Computed values

According to rev-vdW-DF2, Cu2NbVO6 (R3) has a mean electron mass of 2.07 m_e. According to vdW-DF-cx, KFeF6 (R-3) (on the lattice of KOsF6) (remark: doubtful) has a mean electron mass of 6.44 m_e. According to rVV10, C20H20S2 (P-1) (at 2 GPa) (remark: doubtful) has a mean electron mass of 2.12 m_e. At the mBJ level, Cs2CdAsH (P2_1/m) shows a mean electron mass of 0.44 m_e. At the MGGAC level, CaAg2SnS4 (I222) shows a mean electron mass of 0.34 m_e. At the DFT (PBEsol) level, strontium scandate (SrSc2O4) (Ama2) shows a mean electron mass of 0.54 m_e. At the HSE06+D3(BJ) level, Li2ZrBr6 (P-31m) (remark: doubtful) shows a mean electron mass of 2.51 m_e. According to TASK, ordered Al0.625Ga0.375N (C222) (+1.5% uniaxial strain along [100], other dimensions held) has a mean electron mass of 0.37 m_e. According to DFT (PBEsol), KBiSeTe (R3m) has a mean electron mass of 0.15 m_e. According to MS1, BeSiAs2 (Amm2) has a mean electron mass of 0.27 m_e. According to rVV10, C9H5F3MoO3 (P1) (at 8 GPa) (remark: doubtful) has a mean electron mass of 6.78 m_e. According to DFT (PBEsol), CsSrCaO6Cl (R3) has a mean electron mass of 0.77 m_e. According to HSE06 hybrid DFT, BeHg3SeTe3 (Amm2) has a mean electron mass of 0.05 m_e. At the DFT (PBEsol) level, ordered Al2Sn0.5Ge0.5Te (I-4) shows a mean electron mass of 0.15 m_e. At the rev-vdW-DF2 level, Sr2TeI2 (P-3m1) shows a mean electron mass of 0.50 m_e. According to mBJ, Cu2CoI4 (Fmm2) (remark: doubtful) has a mean electron mass of 2.63 m_e. According to GLLB-SC, urea (CH4N2O) (P-421m) (remark: doubtful) has a mean electron mass of 1.08 m_e. According to HSE06+D3, C5FeO5 (C2/c) (at 2 GPa) (remark: doubtful: two programs disagree under rVV10) has a mean electron mass of 3.29 m_e. At the r2SCAN meta-GGA level, bismuth oxide (Bi2O3) (P-42_1c) (-0.5% biaxial strain in the (001) plane) shows a mean electron mass of 0.33 m_e. At the r2SCAN meta-GGA level, Sr2SiCN4 (C2/m) (-0.8% biaxial strain in the (001) plane) shows a mean electron mass of 0.58 m_e. At the rVV10 level, AgH4C2N3Te2 (P21/c) shows a mean electron mass of 1.15 m_e. At the HLE16 level, CdBe4S3Te2 (Imm2) (+1.12% shear strain between [001] and [100]) (remark: doubtful) shows a mean electron mass of 0.50 m_e. At the GAM level, Ge2H4O2SSe (Pc) (at 1 GPa) shows a mean electron mass of 0.69 m_e. At the r2SCAN meta-GGA level, GdSiO (C2/m) (remark: doubtful) shows a mean electron mass of 0.32 m_e.